Calculations on an unsupported 2-cation-layer (111) slab cleaved from ferroelectric o-ZrO<sub>2</sub> (Pca21) (spontaneous polarization along c, positive termination gains 1 F⁻ and negative termination has 1 O swapped for F, both per 46 Å²) with r2SCAN+rVV10 (remark: not checked against measurements) yield a mean bond length in cation layer 1 (counted from the polarization's positive face) of 2.118 Å and a mean bond length in cation layer 2 (counted from the polarization's positive face) of 2.116 Å. Calculations on a vacuum-separated HfO<sub>2</sub> (011) slab containing 16 cation layers and constructed from the monoclinic structure (space group P21/c) (clean surface) with r2SCAN+rVV10 (remark: not checked against measurements) yield a mean bond length in cation layer 1 (counted from the surface, mean of both faces) of 2.062 Å, a mean bond length in cation layer 2 (counted from the surface, mean of both faces) of 2.120 Å, a mean bond length in cation layer 3 (counted from the surface, mean of both faces) of 2.123 Å, a mean bond length in cation layer 4 (counted from the surface, mean of both faces) of 2.127 Å, a mean bond length in cation layer 5 (counted from the surface, mean of both faces) of 2.125 Å and a mean bond length in cation layer 6 (counted from the surface, mean of both faces) of 2.125 Å. Calculations on an unsupported 4-cation-layer (111) slab cleaved from ferroelectric o-Hf<sub>0.5</sub>Zr<sub>0.5</sub>O<sub>2</sub> (Pca21) (polarization along c, alternating Hf and Zr planes, 1 F⁻ adsorbed on the positive surface and as many O replaced by F on the negative surface per 45 Å² cell) with r2SCAN+rVV10 (remark: not checked against measurements) yield a mean bond length in cation layer 1 (counted from the polarization's positive face) of 2.123 Å, a mean bond length in cation layer 2 (counted from the polarization's positive face) of 2.138 Å, a mean bond length in cation layer 3 (counted from the polarization's positive face) of 2.139 Å and a mean bond length in cation layer 4 (counted from the polarization's positive face) of 2.115 Å. With r2SCAN+rVV10, we obtain for a freestanding anatase-phase (I41/amd) TiO<sub>2</sub> nanosheet with (100) faces and 8 cation layers (in-plane lattice constants optimized, areas taken before relaxation, unpassivated) (remark: not checked against measurements) a mean bond length in cation layer 1 (counted from the surface, mean of both faces) of 1.878 Å, a mean bond length in cation layer 2 (counted from the surface, mean of both faces) of 1.945 Å, a mean bond length in cation layer 3 (counted from the surface, mean of both faces) of 1.932 Å and a mean bond length in cation layer 4 (counted from the surface, mean of both faces) of 1.942 Å. Calculations on the 8-cation-layer α-Al<sub>2</sub>O<sub>3</sub>(01-12) slab (corundum, R-3c) in vacuum (indices in the a, b, c = 4.8, 4.8, 13.0 Å setting, adsorbate-free) with r2SCAN+rVV10 (remark: not checked against measurements) yield a mean bond length in cation layer 1 (counted from the surface, mean of both faces) of 1.852 Å, a mean bond length in cation layer 2 (counted from the surface, mean of both faces) of 1.910 Å, a mean bond length in cation layer 3 (counted from the surface, mean of both faces) of 1.891 Å and a mean bond length in cation layer 4 (counted from the surface, mean of both faces) of 1.899 Å.